Computed values

Q: What does r2SCAN+rVV10 with HSE06 band edges give for a F_{S} center in hexagonal WS2 [#187] (site 2h at 1/3 2/3 0.08)?
A: The spectral width of the emission at T = 300 K (e⁻ capture, initial q = +1) is 0.34 eV.

Q: What does HSE06 give for a Sn_{Mg} center in tetragonal Cu2MgSnS4 [#121] (remark: further charges may be stable)?
A: The (+1/+2) charge transition level above the VBM is 0.48 eV, the (+1/+2) charge transition level below the CBM is 1.00 eV, the (0/+1) charge transition level above the VBM is 0.69 eV and the (0/+1) charge transition level below the CBM is 0.79 eV.

Task: estimate the HSE06 result for H interstitial migration in rhombohedral YOF [#166] (-1 charge state).
Answer: migration barrier in all three dimensions 1.34 eV

Task: estimate the CCSD(T) embedded in RPA+ result for V_{F} migration in rock salt LiF (+1 charge state).
Answer: 1NN hop barrier (d = 2.82 Å) 0.82 eV